First-principles data

Calculations on the gas-phase reaction Rh(OH)Cl2 + H2O → Rh(OH)2Cl + HCl with ωB97X-D3(BJ) (remark: a ground state's spin is unsure) yield a molar reaction entropy Δ_rS at T = 298 K and p = 1 bar of -11.8 J/(mol K) and a ΣZPE(products) − ΣZPE(reactants) of -3.6 kJ/mol.

Calculations on the 7-cation-layer free-standing (0001) slab of hexagonal wurtzite AlN (P63mc) (2×2 periodicity with 3 × (OH⁻ on the positive-polarization face + H⁺ on the negative-polarization face), Lu_Al doping of 1 per 33 Å² cell in the outermost cation layer at the positive-polarization face) with r2SCAN+rVV10 (remark: this method missed its lab check; includes a lasting rearrangement of the host) yield a Lu segregation energy relative to the film center, negative when favorable of -3.076 eV per Lu.

Calculations on an O atom (bonded to 3 Hf at 2.02 to 2.07 Å; 2.3 Å from the defect's centre; 6.0 Å into the monoclinic HfO2 from the interface) at interstitial H (charge -1; 4.5 Å into the monoclinic HfO2 from the interface) in a stack of monoclinic HfO2(001) on amorphous SiO2 with r2SCAN ΔSCF on HSE06 geometries (remark: atoms' shifts narrowly missed their lab check; one small model of the interface) yield an E_B(O 1s) − mean E_B(O 1s, interior of defect-free monoclinic HfO2) of -0.43 eV.

With DFT (r2SCAN), we obtain for an In atom (bonded to 6 O; to 5 O without the defect; 2.82 Å from the defect) at interstitial H (charge +1; as a hydroxyl; nearest metals In at 2.7 Å, Zn at 2.7 Å, In at 2.8 Å, In at 2.9 Å and In at 3.2 Å) in amorphous In-Zn oxide (In:Zn = 5:1) (remark: not checked against measurements; a learned potential made the glass; includes a lasting rearrangement of the glass; without the cell's charged background, about 0.2 eV higher per unit of positive charge; with the core hole its sign may differ) an In 1s BE shift (initial state only) vs. mean In BE of the defect-free film of 0.00 eV and an initial-state indium 1s core-electron binding energy minus that of the same atom without the defect of 0.00 eV.

With LC-ωPBE-D3(BJ)/SMD//B3LYP-D4, we obtain for the aqueous cleavage of the Si-Si bond of SiH(OSiH3)(SiH3)-SiH3 (a cluster model of silicon's native oxide) by OH⁻ with N(CH3)4⁺ (3 further explicit waters, etchant at 1 mol/L, its parts already together, associative path) (remark: this method missed its lab check; the change with temperature is unreliable; rough, as its top isn't a saddle) a log10 of the per-bond transition state theory rate in s⁻¹ at 80 °C with 1 M preformed etchant complex of 7.3.

With r2SCAN+rVV10, we obtain for Sr/Nb co-substituted Pca2₁ Hf0.5Zr0.5O2 (Sr on 6.25% of cation sites, Nb on 12.5% of cation sites) (no applied stress, random alloy modelled by one Hf13Zr13Nb4Sr2O64 SQS, single-domain, axis convention: 1 the longest axis, 3 parallel to P on the fluorite-referenced branch) (remark: not checked against measurements) a stiffness coefficient C11 of 322 GPa, a stiffness coefficient C22 of 364 GPa, a stiffness coefficient C33 of 380 GPa, a stiffness coefficient C23 of 128 GPa, a stiffness coefficient C13 of 104 GPa and a stiffness coefficient C12 of 126 GPa.

With LAK with a full core hole on r2SCAN geometries, we obtain for an O atom (neighbours Ga at 1.85 Å (which has 5 O), In at 2.16 Å (6 O), In at 2.23 Å (6 O)) in amorphous In-Ga-Zn oxide (In:Ga:Zn = 3:2:1) (defect-free, quenched sample 3, 1 eV broadening, energy scale calibrated to ZnO's measured peak) (remark: such values missed their lab check; a learned potential made the glass) an E_peak (O K-edge XAS, peak 5 of 5) of 545.4 eV.

Calculations on Si substituting for In at the In-core Lomer edge dislocation in cubic InP (space group F-43m) (Burgers vector 1/2⟨110⟩, line along ⟨110⟩, glide plane (001), core structure: 5/7 ring, one defect per 16.7 Å of line) with DFT (r2SCAN) (remark: the crystal between the cell's cores is strongly sheared) yield a d_NN(Si) at the dislocation core, q = +1 of 2.23 angstrom, a Löwdin atomic charge of Si at the dislocation core (defect charge state +1) of 0.49 e, a distance r from the core center, most stable site, charge state +1 of 4.9 angstrom and a percentage excess in Voronoi volume, in the pristine core, at its preferred site in charge state +1 of -9.2 %.